Calculated properties

At the PBEsol level, Ca4SnGeTe6 in No. 12 (remark: doubtful: the cell and its end members may not have kept one structure) shows a mixing enthalpy with respect to Immm Ca2SnTe3 and Immm Ca2GeTe3 of 0.351 meV atom⁻¹. According to r2SCAN+D3(BJ), a neutral Ga vacancy in BaGa2B2O7 in Cmcm (24-atom cell) has a net magnetic moment of the simulation cell (spin only) of 3 μ_B and a maximum spin magnetic moment on a single atom of 0.653 μ_B. According to BEEF-vdW, Sc3GaO in Pmmm has a volume of 17 Å^3/atom. At the HSE06 level, Ti4In9Hg in No. 6 (far configuration) (remark: doubtful: it includes the strain energy of another functional's geometry) shows an energy of the pair relative to the two isolated defects of -0.042 eV. According to PBEsol+DMFT, a neutral O vacancy (Vac_O) in LuVNO in No. 123 (32-site supercell) has a largest long-lived d-shell local moment in the paramagnetic state of 2.835 μ_B and a maximum equal-time d-shell moment of 2.975 μ_B. At the PBEsol level, Zn2SeTe in No. 8 shows a CBM effective mass of 0.09 mₑ. According to r2SCAN+D4, Al6PAs3Sb2 in No. 156 has a computed largest energy gap near the Fermi level of 0.961 eV and a computed energy gap between occupied and unoccupied states of 0.961 eV. According to LDA, a neutral Sr vacancy (VSr) in SrYAgSe3 in No. 11 (24-atom simulation cell, with respect to the elemental phases) (remark: doubtful: it includes the strain energy of another functional's geometry) has an energy of formation of 5.8 eV. At the HSE06 level, the (100) surface plane of Mg2Ag2In in No. 127 (film thickness 11.3 Å) shows a computed VBM–CBM gap of 0.0 eV. At the PBEsol level, Sr2GaSiN in No. 11 shows a Debye temperature derived from elastic moduli of 337.1 K. At the MS2 level, a neutral Sn vacancy (next to 4 Si) in SnSi4C in Cm (36-atom cell) shows an average DOS within approximately ±0.4 eV of the Fermi level of 0.208 states/eV per atom. According to PBEsol, a neutral Zr vacancy (Vac_Zr) in Zr2VSi2 in No. 127 (30-site supercell) has an average DOS within approximately ±0.4 eV of the Fermi level of 0.768 states/eV per atom. According to r2SCAN, a neutral Pt vacancy (VPt) in BaRhPt2Ga4 in No. 166 (32-site supercell) has an average outward displacement of the defect's nearest neighbors of -0.038 Å and a largest host-atom relaxation distance of 0.135 Å. At the PBEsol+D3(BJ) level, B5P2AsSb2 in No. 1 shows a volume of 14 Å^3/atom. At the r2SCAN level, a neutral K vacancy (VK) (next to 2 F and 4 H) in K4H3F in No. 221 (32-site supercell) shows a net magnetic moment of the simulation cell (spin only) of 0.999 μ_B and a maximum spin magnetic moment on a single atom of 0.067 μ_B. At the rMS-RPBEl level, the (100) surface plane of H2InPO5 in No. 2 (film thickness 10.4 Å) shows an electron affinity of 4.4 eV.